r²SCAN+rVV10 gives ZrAs2O5 [C2/c] a formation energy per atom of -2.13 eV per atom. r²SCAN+rVV10 predicts that PtAlCrSe4 [P21/m] has a formation energy per atom of -0.62 eV per atom. DFT-r2SCAN gives Ba2SrGe2 [No. 146] a formation energy per atom of -0.60 eV per atom. DFT-r2SCAN gives Ir2SiO6 [No. 193] a formation energy per atom of -1.25 eV per atom. DFT-r2SCAN gives SrIn2WTe6 [No. 1] a formation energy per atom of -0.61 eV per atom. DFT-r2SCAN gives Cs2ZnPb [Cmcm] a formation energy per atom of -0.23 eV per atom. DFT-r2SCAN predicts that TiCrC2 [P63/mmc] (no spin) has a formation energy per atom of -0.43 eV per atom. DFT-r2SCAN predicts that ScGaO2 [No. 2] has a formation energy per atom of -2.70 eV per atom. optB86b-vdW predicts that As2TeS2 [No. 8] has a formation energy per atom of -0.04 eV per atom. r²SCAN+rVV10 predicts that Zr11P4S24 [No. 12] has a formation energy per atom of -1.51 eV per atom. DFT-r2SCAN gives Co3Pt [Pmmn] a formation energy per atom of -0.10 eV per atom. DFT-r2SCAN gives Cr7N [No. 12] a formation energy per atom of -0.10 eV per atom. DFT-r2SCAN predicts that Ba2V5SbAs4 [No. 87] has a formation energy per atom of -0.72 eV per atom. DFT-r2SCAN predicts that Ag2Zn2O5 [No. 105] has a formation energy per atom of -0.63 eV per atom. r²SCAN+U predicts that RbMoO2 [R-3m] has a formation energy per atom of -1.84 eV per atom. DFT-r2SCAN gives B3O3N [No. 176] a formation energy per atom of -2.00 eV per atom. DFT-r2SCAN predicts that hcp columbium (non-spin-polarized) has a formation energy per atom of 0.31 eV per atom. DFT-r2SCAN predicts that TiFeAs2 [No. 164] has a formation energy per atom of -0.36 eV per atom. DFT-r2SCAN predicts that SrBr2 [Pbca] has a formation energy per atom of -2.42 eV per atom. Measurements on SrBr2 (P4/n) find a formation enthalpy of -171 kcal/mol, or -2.472 eV/atom (298 K). r²SCAN+U gives Fe3IrO6 [Ia-3] a formation energy per atom of -1.44 eV per atom. DFT-r2SCAN predicts that Ir2Zn3Sn5 [P1] has a formation energy per atom of -0.05 eV per atom. r²SCAN+rVV10 gives PtSi2As4 [No. 147] a formation energy per atom of -0.29 eV per atom. r²SCAN+U predicts that CuVO4 [No. 11] has a formation energy per atom of -1.58 eV per atom. DFT-r2SCAN gives FeCoAl2 [No. 123] a formation energy per atom of -0.38 eV per atom.